Calculated properties

compound & space group & functional & n(Se 4p) per atom summed over filled states & DOS-weighted average of E − E$_F$ over occupied Se 4p states [eV] \\
\hline
La$_2$Ge$_2$Se & R$\bar{3}$m, #166 & r2SCAN+rVV10 & 4.5 & -4.16 \\